Simulation summary

| Formula | Symmetry | Case | Method | Result |
|---|---|---|---|---|
| Ba2CoCuN2 | Pmmm, orthorhombic | - | r2SCAN meta-GGA | density of states within about 0.4 eV of the Fermi energy 0.339 states/eV per atom; spin polarisation near the Fermi level -8.32 %; largest atomic spin magnetic moment 1.437 Bohr magnetons |
| Zr6FeCd5 | Immm | at 4 GPa | GGA-PBEsol | density of states within about 0.4 eV of the Fermi energy 0.759 states/eV per atom |
| ordered VPdGe0.5Si0.5 | Pmc21, orthorhombic | in the Ta2Pd2GeSi lattice | r2SCAN meta-GGA | density of states within about 0.4 eV of the Fermi energy 0.741 states/eV per atom; spin polarisation near the Fermi level 21.77 %; arithmetic mean of the Voigt and Reuss shear moduli 54.31 GPa; modulus of elasticity (Hill average) 138.2 GPa; largest atomic spin magnetic moment 1.750 Bohr magnetons; Poisson's ratio (Hill) 0.272 |
| In5SbS4Te5 | P3m1, trigonal | - | GAM | density of states within about 0.4 eV of the Fermi energy 0.218 states/eV per atom |
| Hf6Co4Cu5Au | Amm2, orthorhombic | -2.4% strain along [001], no Poisson relaxation | GGA-PBEsol | density of states within about 0.4 eV of the Fermi energy 0.735 states/eV per atom; total energy per atom referenced to zero strain 6.282 meV per atom; tension-positive uniaxial stress -5.710 GPa |
| MnP-type RuP | - | - | r2SCAN meta-GGA | density of states within about 0.4 eV of the Fermi energy 0.435 states/eV per atom |
| SnSi4C7 | Amm2, orthorhombic | in the GeSi4C7 lattice | r²SCAN+rVV10 | density of states within about 0.4 eV of the Fermi energy 0.171 states/eV per atom |
| ZrCo2Al | P4/mmm | P4/mmm order with 33% unlike pairs | r2SCAN meta-GGA | density of states within about 0.4 eV of the Fermi energy 0.735 states/eV per atom; total-energy difference E − E(ordered Fm-3m) 226.6 meV per atom |